First-principles data

PbCd2S3 (Imm2), uniaxial strain ∥ [001]: +4.5%, transverse dimensions constant / GGA-PBEsol / lowest optical-branch frequency at the BZ center (negative for an imaginary mode) 34.57 1/cm / average high-frequency dielectric constant 6.535 / directionally averaged long-wavelength refractive index 2.556
Ba3Sc2O7 (I4/mmm) / r²SCAN / lowest optical-branch frequency at the BZ center (negative for an imaginary mode) 66.66 1/cm
BeAg2I4 (I-42m) / PET-MAD-S 1.6 (machine-learned potential) / lowest optical-branch frequency at the BZ center (negative for an imaginary mode) 26.16 1/cm
Ga4AlAs3N2 (C2), at 4 GPa / HISS / lowest optical-branch frequency at the BZ center (negative for an imaginary mode) 117.5 1/cm
CuC4N3 (Ima2), on the lattice of AgC4N3 / PET-OMat-S+D3(BJ) (machine-learned potential) / lowest optical-branch frequency at the BZ center (negative for an imaginary mode) 68.42 1/cm
silver indium diselenide (P3m1) / MACE-MPA-0 (machine-learned potential) / lowest optical-branch frequency at the BZ center (negative for an imaginary mode) 27.85 1/cm
MgGeP2O8 (C2/m) / GGA-PBEsol / lowest optical-branch frequency at the BZ center (negative for an imaginary mode) 146.6 1/cm / average high-frequency dielectric constant 3.119 / directionally averaged long-wavelength refractive index 1.766
Tl6MoO12 (R-3) / GGA-PBEsol / lowest optical-branch frequency at the BZ center (negative for an imaginary mode) -81.61 1/cm
WPd2Ag (P4/mmm), +0.75% biaxial strain parallel to (001) / MACE-MPA-0 (machine-learned potential) / lowest optical-branch frequency at the BZ center (negative for an imaginary mode) 79.27 1/cm
Si5C3Ge2 (I-4m2), +1.6% biaxial strain parallel to (001) / PET-OMAD-S (machine-learned potential) / lowest optical-branch frequency at the BZ center (negative for an imaginary mode) 75.81 1/cm
IF3 (Cmc21) / HSE06+D3(BJ) (remark: doubtful: the cell's symmetry or starting geometry may have kept it from a lower structure) / lowest optical-branch frequency at the BZ center (negative for an imaginary mode) 35.73 1/cm
BiInSe3 (R3m), under 3 GPa / rVV10 / lowest optical-branch frequency at the BZ center (negative for an imaginary mode) 48.18 1/cm
SrMgAgBi (F-43m) / PET-OMAD-S (machine-learned potential) / lowest optical-branch frequency at the BZ center (negative for an imaginary mode) 61.79 1/cm
In2SbGaAlAs5 (Cm), +3% uniaxial strain parallel to [001] / SevenNet-0 (machine-learned potential) / lowest optical-branch frequency at the BZ center (negative for an imaginary mode) 32.10 1/cm
Fe5Ga (Cmmm) / HSE (remark: doubtful) / lowest optical-branch frequency at the BZ center (negative for an imaginary mode) 88.32 1/cm
Ag2POF5 (Imm2) / GGA-PBEsol / lowest optical-branch frequency at the BZ center (negative for an imaginary mode) -32.88 1/cm / average high-frequency dielectric constant 2.423 / directionally averaged long-wavelength refractive index 1.556
Mg4IrNiIn2 (P-6m2) / GGA-PBEsol / lowest optical-branch frequency at the BZ center (negative for an imaginary mode) 65.50 1/cm
Ni5Cu (P4/mmm) / GGA-PBEsol / lowest optical-branch frequency at the BZ center (negative for an imaginary mode) 110.3 1/cm
eitelite Na2MgC2O6 / GGA-PBEsol / lowest optical-branch frequency at the BZ center (negative for an imaginary mode) 96.10 1/cm / average κL at room temperature 2.904 W/(m·K) / in-plane (⊥ c) lattice thermal conductivity at room temperature 3.202 W/(m·K) / κL along the c axis at room temperature 2.307 W/(m·K) / orientation-averaged phonon thermal conductivity at room temperature for isotopically pure material 2.910 W/(m·K)
magnesium diiodide (R-3m) / HSE06+D3 / lowest optical-branch frequency at the BZ center (negative for an imaginary mode) 62.39 1/cm
YScAl2N4 (P4mm) / MACE-MPA-0 (machine-learned potential) / lowest optical-branch frequency at the BZ center (negative for an imaginary mode) -245.1 1/cm
KRb3Pd2H4 (Amm2) / MACE-MPA-0 (machine-learned potential) / lowest optical-branch frequency at the BZ center (negative for an imaginary mode) 42.90 1/cm
CdI2-type SiS2 (P-3m1), +1% uniaxial strain along [11-20] / rev-vdW-DF2 / lowest optical-branch frequency at the BZ center (negative for an imaginary mode) 227.1 1/cm / average κL at room temperature 21.00 W/(m·K) / in-plane (⊥ c) lattice thermal conductivity at room temperature 30.08 W/(m·K) / κL along the c axis at room temperature 2.851 W/(m·K) / orientation-averaged phonon thermal conductivity at room temperature for isotopically pure material 21.26 W/(m·K)
KMg4Bi3 (P4/mmm) / PET-MAD-S 1.6+D3(BJ) (machine-learned potential) / lowest optical-branch frequency at the BZ center (negative for an imaginary mode) 46.48 1/cm / average κL at room temperature 2.019 W/(m·K) / in-plane (⊥ c) lattice thermal conductivity at room temperature 2.711 W/(m·K) / κL along the c axis at room temperature 0.635 W/(m·K) / orientation-averaged phonon thermal conductivity at room temperature for isotopically pure material 2.103 W/(m·K)
dimolybdenum nitride (R-3m), under 8 GPa / MACE-MPA-0 (machine-learned potential) / lowest optical-branch frequency at the BZ center (negative for an imaginary mode) 135.0 1/cm
Hf2RhAu3 (P4mm) / MACE-MPA-0 (machine-learned potential) / lowest optical-branch frequency at the BZ center (negative for an imaginary mode) 65.85 1/cm
Cd2SnPbPSb3 (P1) / r²SCAN / lowest optical-branch frequency at the BZ center (negative for an imaginary mode) 35.20 1/cm
ScRuGa (Imma) / GGA-PBEsol / lowest optical-branch frequency at the BZ center (negative for an imaginary mode) 50.79 1/cm
TaWNb2S8 (P3m1) / r²SCAN+D3(BJ) / lowest optical-branch frequency at the BZ center (negative for an imaginary mode) 15.61 1/cm
HgZn4Te5 (R3m) / r²SCAN / lowest optical-branch frequency at the BZ center (negative for an imaginary mode) 20.98 1/cm
Mg4SnSiO8 (I-4) / MACE-MPA-0 (machine-learned potential) / lowest optical-branch frequency at the BZ center (negative for an imaginary mode) 103.9 1/cm
Ba3Ti2S6 (I4/mmm), +1% biaxial strain in the (001) plane / r²SCAN (remark: doubtful: the k-mesh, or the interpolation on it, may be too coarse) / lowest optical-branch frequency at the BZ center (negative for an imaginary mode) -124.3 1/cm